Crystal  System  Functional  Remark  Bond distance R(Cl–Al) [Å]  Vertical distance above the highest heavy atom of the adsorbate-free surface [Å]
pristine W(110)  Cl atom (in AlCl2; bonded to Al) of the adsorbed product of the step AlCl3 → AlCl2* + Cl*, surface coverage 0.88 nm⁻²  r2SCAN+rVV10  the product may have lower forms  2.10  3.9